{"compound": "TlCeP2S7", "space_group": "P2_1/c, monoclinic", "method": "r²SCAN+rVV10", "other spins edge below the valence band top [eV]": 1.30, "other spins edge above the conduction band bottom [eV]": 0.46}
{"compound": "ZnBrF", "space_group": "P21/c", "method": "DFT-HSE06", "theoretical band gap [eV]": 5.07}
{"compound": "Fr2PdC2", "space_group": "P-3m1, trigonal", "method": "DFT-r2SCAN", "formation energy [eV/atom]": 0.00}
{"compound": "Sr2NiMoO6", "space_group": "P2_1/c, monoclinic", "method": "r²SCAN+U", "quadrupole coupling size (Ni) [MHz]": 0.448, "highest NQR line (Ni) [MHz]": 0.232, "field gradient Vzz (Mo) [×10²¹ V/m²]": 0.63, "field gradient's asymmetry (Mo)": 0.64, "quadrupole coupling size (Mo) [MHz]": 0.335, "highest NQR line (Mo) [MHz]": 0.094}
{"compound": "BaSrBiInO6", "space_group": "F-43m, cubic", "method": "DFT-r2SCAN", "electrons per atom (filled shells, Ba 5p)": 5.9, "band centre from the valence band top (filled shells, Ba 5p) [eV]": -10.40, "electrons per atom (filled shells, Bi 6s)": 0.9, "band centre from the valence band top (filled shells, Bi 6s) [eV]": -8.51, "electrons per atom (filled shells, Bi 6p)": 1.1, "band centre from the valence band top (filled shells, Bi 6p) [eV]": -3.88}
{"compound": "MoNi9Ga2", "space_group": "P4/mmm, tetragonal", "method": "DFT-r2SCAN", "electrons per atom (filled shells, Ga 4p)": 2.5, "band centre from the Fermi level (filled shells, Ga 4p) [eV]": -4.39}
{"compound": "Y5AlSi2", "space_group": "I4/mcm, tetragonal", "method": "DFT-r2SCAN", "electrons outside the atoms per formula unit": 0.05}
{"compound": "Ba3B2N4", "space_group": "Immm, orthorhombic", "method": "DFT-r2SCAN", "formation energy [eV/atom]": -1.20}